r2SCAN run on TaNb2AsO10 in Pm finished: mean atomic volume = 15 Å³ per atom
PBE+U run on EuPdSi3 in Cmmm finished: mean atomic volume = 19 Å³ per atom
PBEsol+U run on gahnite (ZnAl2O4), ε_biax = +2.4% in the (001) plane finished: average electron effective mass = 0.34 m_e
PBE run on NiAuP3 in C2/m finished: mean atomic volume = 16 Å³ per atom